Simulation summary

Formula & Symmetry & Case & Theory & Remark & Result \\
\hline
CoPt8 & I4/mmm & - & DFT (PBEsol) & - & mean atomic volume 15 Å3/atom \\
SrPdF$_{6}$(11$\bar{2}$0) surface & R$\bar{3}$m & t$_{film}$ = 3.6 Å & optB88-vdW & doubtful: it includes the strain energy of another functional's geometry & γ$_{surf}$ 0.4 J m-2 \\